Calculated properties

The etch step (*O)3Si(CH3) + HF(g) → (*O)2SiF(CH3) + *OH (HF breaking the Si-O back bond) on amorphous SiO2 with 4.1 Si-CH3 per nm² (at the Si that starts bonded to O at 1.61, O at 1.64, O at 1.66 and C at 1.84 Å, whose 1.66 Å bond breaks, 1.45 nm² cell) was studied in HSE06-D3(BJ)//r²SCAN+rVV10 with a ωB97M-V cluster correction (remark: not checked against measurements; may include the release of crowding strain; one patch of a glass that a learned potential made; one site of one small amorphous model), where its reaction energy (from the separated reactants to the product) equals -1.58 eV. A Si atom (bonded to H and 3 N) of intact adsorbed SiH(NMe2)3 on hydroxylated m-HfO<sub>2</sub>(-111) slab with 2.3 singly coordinated and 2.3 bridge-bonded OH groups per nm² of surface (coverage 0.76 per nm²) was studied in r²SCAN on r²SCAN+rVV10 geometries, where its Bader charge of Si (ground state) equals 2.96 e, its Bader charge of Si (with the core hole, counting its charge) equals 2.70 e and its adsorbate's gain of Bader electrons with the core hole (which overstates the charge transfer) equals 0.12.